First-principles data

| Crystal | Symmetry | System | Theory | Result |
|---|---|---|---|---|
| NbMo7 | Im-3m, #229 | - | MACE-MPA-0 (machine-learned potential) | min. optical phonon freq. at Γ (imag. as negative) 151.8 cm-1 |
| Sr2Ca2Bi2O | Imm2 | - | SevenNet-0 (machine-learned potential) | min. optical phonon freq. at Γ (imag. as negative) 36.39 cm-1 |
| AgAl | Pmmn, #59 | -1.2% isotropic strain within the (010) plane | GGA-PBE | min. optical phonon freq. at Γ (imag. as negative) 90.22 cm-1 |
| InGaP2 | P3m1, #156 | - | GGA-PBE | min. optical phonon freq. at Γ (imag. as negative) 61.45 cm-1 |
| Ba2TaSnO6 | P4/mmm, #123 | - | MACE-MPA-0 (machine-learned potential) | min. optical phonon freq. at Γ (imag. as negative) -57.71 cm-1 |
| WC-type VC | - | -1% isotropic strain within the (0001) plane | WC | min. optical phonon freq. at Γ (imag. as negative) 509.4 cm-1 |
| Co2AgAl | Fm-3m | - | PET-OMat-S (machine-learned potential) | min. optical phonon freq. at Γ (imag. as negative) 166.6 cm-1 |
| Cs2LiSbBr6 | P4/mmm, #123 | - | SevenNet-0 (machine-learned potential) | min. optical phonon freq. at Γ (imag. as negative) -75.13 cm-1 |
| InN | - | +2.4% isotropic strain within the (0001) plane | GFN1-xTB (tight binding) | min. optical phonon freq. at Γ (imag. as negative) 67.41 cm-1 |
| HfTi3Si8 | Amm2 | - | PET-OMAD-S (machine-learned potential) | min. optical phonon freq. at Γ (imag. as negative) 154.8 cm-1 |
| Sb3AlPAs3 | Pm | on the lattice of In3AlPAs3 | PET-OMAD-S (machine-learned potential) | min. optical phonon freq. at Γ (imag. as negative) 27.82 cm-1 |
| GaAs | - | +0.75% isotropic strain within the (110) plane | LDA | min. optical phonon freq. at Γ (imag. as negative) 266.8 cm-1 |
| BiCuSeO | P4/nmm, #129 | - | LDA | min. optical phonon freq. at Γ (imag. as negative) 60.43 cm-1 |
| Cs2LiGaCl6 | P4/mmm, #123 | - | PET-OMat-S (machine-learned potential) | min. optical phonon freq. at Γ (imag. as negative) -158.8 cm-1 |
| cubic RbCdF3 | Pm-3m, #221 | - | r²SCAN+D4 | min. optical phonon freq. at Γ (imag. as negative) 70.39 cm-1; average electronic part of the relative permittivity 2.305; n∞ (orientational average) 1.518; ne − no 0.000 |
| Ni2RuCuAl2 | P-4m2 | - | MACE-MPA-0 (machine-learned potential) | min. optical phonon freq. at Γ (imag. as negative) -60.88 cm-1 |